DFT results

We ran LAK on ZnIn₂S₂Se₂ [C2, monoclinic] (remark: doubtful: it includes the strain energy of another functional's geometry) and found that its formation energy per atom is -0.87 eV/atom.

We ran PET-MAD-S 1.6 (machine-learned potential) on SrHgIn₂Ge [I4mm, tetragonal] (-2.4% (110) biaxial strain) and found that its energy difference ΔE with respect to the unstrained lattice is 6.765 meV atom⁻¹ and its mean in-plane stress (negative in compression) is -1.742 GPa.